Simulation summary

Within DFT-PBEsol, a (101)-oriented surface of ZrCr2Al4 in I4/mmm (film thickness 3.9 Å) is found to have a surface energy per unit area of 1.7 J/m2. baddeleyite-type hafnium oxide was studied in DD-r²SCANH, where its calculated largest spacing between adjacent energy levels near the Fermi level equals 6.541 eV and its calculated E_gap (HOMO-LUMO) equals 6.541 eV. When HfO2 (P21/c) is measured, the band gap is 5.7 eV (monoclinic). Within DFT (r2SCAN), a (11-20)-oriented surface of Ti4Ru in R-3m (film thickness 4.4 Å) is found to have a density of electronic states g(E) within roughly 0.2 eV on either side of the Fermi level of 1.582 states/eV per atom. Fr2KYBr6 in Fm-3m was studied in DFT (r2SCAN), where its calculated direct gap Eg,dir equals 4.864 eV.